{"compound": "bare Ru(0001) vs. methylated a-SiO2 as a SiOCH model (2.8 nm⁻² Si-CH3, 1.4 nm⁻² OH)", "system": "initial uptake of (2,4-dimethylpentadienyl)(ethylcyclopentadienyl)ruthenium after the inhibitor butanal (100 Pa; a layer with a one-molecule gap in each cell wherever it stays), precursor partial pressure 10 Pa", "method": "transition-state theory on optB88-vdW//r²SCAN+rVV10 (no better than guessing on published processes)", "remark": "r2SCAN+rVV10 missed its lab check on sticking probabilities; first steps on ideal surfaces, not a film's selectivity; one patch of a glass that a learned potential made; the slab may have a lower form; this approach missed its lab check on selectivity; uptake on Ru(0001) may be too high; uptake on SiOCH may be too low", "decadic logarithm of the uptake rate ratio r(Ru(0001))/r(SiOCH) at 250 °C": 5.9, "decadic logarithm of the uptake rate ratio r(Ru(0001))/r(SiOCH) at 350 °C": 4.6}